First-principles data

At the vdW-DF3-opt2 level, IRaSb (#62) shows a theoretical density of 6.56 g/cm^3 and an energy relative to the most stable decomposition products of 7 meV per atom. At the GGA-PBE level, ClErS (#59) shows a theoretical density of 4.27 g/cm^3 and an energy relative to the most stable decomposition products of -11 meV per atom. At the r2SCAN meta-GGA level, Mg2NBr (P-3m1) shows an E_f of -0.94 eV per atom. According to r2SCAN meta-GGA, the cesium cobalt oxide Cs2Co2O5 (#173) has a theoretical density of 3.73 g/cm^3, an energy relative to the most stable decomposition products of 78 meV per atom and an atomisation energy per atom of 4.11 eV per atom. At the HSE06 hybrid DFT level, the lanthanum niobium fluoride LaNbF8 (#66) shows a calculated E_g^dir of 6.24 eV. At the r2SCAN meta-GGA level, LiMgNi2H6 (P4/mmm) shows a cell volume per atom of 7.0 Å³ per atom. At the r2SCANh level, the sodium thallium oxide NaTlO2 (#166) shows an E_f of -1.19 eV per atom. At the r2SCAN meta-GGA level, the lithium nickel zinc boride LiNi2ZnB2 (#180) shows a calculated energy band gap of 0.00 eV. At the r2SCAN fit to orders, Monte Carlo level, the rubidium manganese chromium sulfide RbMnCrS2 (#67) (transition: Néel) shows a T_N (fit to magnetic configurations) of 647 K. At the GGA-PBE level, Gd4Mg5Ag7 (P-43m) shows an incompressibility of 57 GPa. At the r2SCAN meta-GGA level, the tantalum molybdenum cobalt silicide TaMoCo3Si (#186) shows a theoretical density of 10.95 g/cm^3, an atomisation energy per atom of 5.70 eV per atom and a N(E_F) of 0.889 per eV per atom. At the HSE06 hybrid DFT level, AsO4V (#109) shows a cell volume per atom of 9.7 Å³ per atom.